compound	space group	theory	calculated band gap [eV]
BaGdCuO2(BO3)	P4bm	r2SCAN+U	1.32
GeIrS	P21/c	HSE06	1.51
cesium strontium uranium selenide Cs3Sr2USe6	C2/m	HSE06	2.34
KCuCoSe3	P21/m	HSE06	0.00